Calculated properties

hydroxyl-terminated wurtzite ZnO(0001) with bridging OH at a surface density of 5.6 nm⁻², surface Zn atom (bonded to 3 O, and to O of the adsorbate; 1.1 Å below the adsorbate-free surface's top heavy atom; one of 2 alike) beside the adsorbed product of the step OH* + AcOH → OAc* + H2O, 0.92 nm⁻² coverage by HSE06 ΔSCF on r2SCAN+rVV10 geometries (remark: the slab has an unscreened polarization field; the slab's own field lowers the top's lines by roughly 0.2 eV against the substrate's; the product may have lower forms) => core-level Zn 2p3/2 binding-energy shift (relative to the substrate's own line) 0.35 eV
bare zinc-blende ZnS(110), surface Zn atom (bonded to 3 S, and to N of the adsorbate; 0.2 Å below the adsorbate-free surface's top heavy atom) beside intact adsorbed aniline, coverage 0.82 per nm² by r2SCAN ΔSCF on r2SCAN+rVV10 geometries (remark: its lab check passed, but had no case like this) => core-level Zn 2p3/2 binding-energy shift (relative to the substrate's own line) -0.21 eV, initial-state part of the Zn 2p3/2 shift (relative to the substrate's own line) -0.45 eV, final-state (screening) part of the Zn 2p3/2 shift (relative to the substrate's own line) 0.24 eV